Crystal  Space group  Theory  Remark  Mixing energy relative to TiH<sub>2</sub> and TiF<sub>2</sub> in the Fm-3m structure [meV per atom]
F<sub>5</sub>H<sub>3</sub>Ti<sub>4</sub>  #215  PBEsol  doubtful: the cell and its end members may not have kept one structure  271.0